Computed values

Compound & Case & Theory & Remark & Out-of-plane electric field in the film (negative if it opposes the polarization) [MV/cm] \\
\hline
a shorted capacitor of tetragonal (P4mm) PbTiO3 (001) between Pt(001) electrodes & 17 cation planes thick, ending in TiO2, fcc Pt strained to fit the film, abrupt single-domain model & TASK on r2SCAN+rVV10 geometries & not checked against measurements & -1.7 \\
(0001)-oriented wurtzite GaN between short-circuited nitrogen-terminated TiN(111) electrodes & 8 cation layers thick, rock-salt TiN strained to match the film, abrupt interfaces, single domain & RPBE on r2SCAN+rVV10 geometries & not checked against measurements; the electrode is strained by up to 6.6%; an electrode reconstructed; sensitive to the k-mesh & -0.5 \\
short-circuited SrRuO$_3$/BaTiO$_3$/SrRuO$_3$ (001) capacitor with a tetragonal P4mm film and SrO-terminated electrodes & 17 cation-containing layers, TiO$_2$ facing the electrodes, film at -2% equibiaxial strain, cubic SrRuO$_3$ perovskite strained into registry with it, atomically abrupt, monodomain & LDA on r2SCAN+rVV10 geometries & not checked against measurements; sensitive to spin; a band edge is near the Fermi level in r2SCAN+rVV10, so carriers may spill into the film & -3.3 \\
(0001)-oriented wurtzite Al$_{0.67}$Sc$_{0.33}$N between short-circuited vanadium-terminated VN(111) electrodes & monodomain ordered-alloy ferroelectric (zigzag minority-cation chains) 8 cation layers thick, B1 VN constrained to its in-plane lattice, abrupt interfaces & PBEsol on r2SCAN+rVV10 geometries & not checked against measurements; an electrode reconstructed & 4.0 \\
metal-ferroelectric-metal stack of (001)-oriented P4mm KNbO$_3$ and Pt(001) electrodes at zero bias & 17 cation planes thick, ending in NbO2, fcc Pt strained to fit the film, abrupt single-domain model & r2SCAN+rVV10 & not checked against measurements; sensitive to the k-mesh; carriers spilled into the film in r2SCAN+rVV10, so barriers and fields reflect a pinned band edge, not the interface & -1.6 \\
zero-bias MIM junction of FE Hf$_{0.5}$Zr$_{0.5}$O$_2$(001) (Pca2_1) with Mo(110) on both sides & 8-cation-layer monodomain ordered-alloy film, abrupt interfaces, body-centered cubic molybdenum strained to match, cubic fluorite as the polarization reference & r2SCAN+rVV10 & not checked against measurements & -1.2 \\
wurtzite GaN(0001) capacitor with W-terminated WN(0001) electrodes under short-circuit boundary conditions & 8 cation planes thick, NiAs-type WN strained to fit the film, single domain & LDA on r2SCAN+rVV10 geometries & not checked against measurements; an interface reacted; carriers spilled into the film in r2SCAN+rVV10, so barriers and fields reflect a pinned band edge, not the interface & 2.9 \\
short-circuited V(110)/wurtzite AlN(0001)/V(110) capacitor & 8 cation layers thick, bcc V strained to match the film, abrupt interfaces, single domain & r2SCAN+rVV10 & not checked against measurements & 6.5 \\